Calculated properties

Formula & Symmetry & Case & Functional & Remark & Quadrupole coupling constant C$_{Q}$(²⁷Al) [MHz] & Atomic spin population (Voronoi partitioning) [electrons] \\
\hline
wurtzite AlN & P63mc & O on N's site next to Si on Al's site, charge +1, spin 1/2, about Cs symmetry, nucleus: Al with 1 O at 1.82 Å and 3 N at 1.86 to 1.89 Å, 3.35 Å from the atom with the most spin, mean of 2 alike & PBEsol on HSE06 geometries & this charge is never the stable one & 6.16 & 0.011 \\